{"compound": "tetragonal ScNaF₄", "space_group": "P4/nbm", "method": "r2SCAN", "electronic contribution to the dielectric constant": 2.28, "lowest optical phonon frequency at Γ [cm⁻¹]": 40, "ω_max(Γ) with LO–TO splitting [cm⁻¹]": 603, "average frequency of the IR-active modes [cm⁻¹]": 42}
{"compound": "monoclinic ScAg₂LuO₄", "space_group": "P2/m", "method": "r2SCAN", "electronic contribution to the dielectric constant": 5.13, "lowest optical phonon frequency at Γ [cm⁻¹]": 50, "ω_max(Γ) with LO–TO splitting [cm⁻¹]": 661}
{"compound": "trigonal AlAsO₄", "space_group": "P3₁21", "method": "r2SCAN", "electronic contribution to the dielectric constant": 2.57, "lowest optical phonon frequency at Γ [cm⁻¹]": 49, "ω_max(Γ) with LO–TO splitting [cm⁻¹]": 1042}
{"compound": "tetragonal HgTl₂GeTe₄", "space_group": "I4̄2m", "method": "r2SCAN", "electronic contribution to the dielectric constant": 14.16}
{"compound": "TiO(SeO3)", "space_group": "P21/c", "method": "HSE06", "electronic contribution to the dielectric constant": 3.89, "lowest optical phonon frequency at Γ [cm⁻¹]": 57, "ω_max(Γ) with LO–TO splitting [cm⁻¹]": 968}
{"compound": "orthorhombic CuCsO", "space_group": "Cmcm", "method": "r2SCAN", "electronic contribution to the dielectric constant": 3.95}
{"compound": "demicheleite-(Br) (BiSBr)", "space_group": "Pnma", "method": "r2SCAN", "electronic contribution to the dielectric constant": 7.32}
{"compound": "trigonal Tl₆TeS₂", "space_group": "P31m", "method": "r2SCAN", "electronic contribution to the dielectric constant": 12.91}